Simulation summary

PBEsol on HSE06 geometries gives a Fe substitutional on Ga (Fe_Ga) in GaN (charge -1, spin 2, about Cs symmetry, nucleus: Ga with 4 N at 1.92 to 1.96 Å, 3.15 Å from the atom with the most spin) (remark: not a gapped ground state in this method; the isotropic part lacks core polarization) a ⁶⁹Ga isotropic hyperfine coupling of 8.83 MHz and a dipolar hyperfine coupling T(⁶⁹Ga) (A∥ = A_iso + 2T) of 0.76 MHz.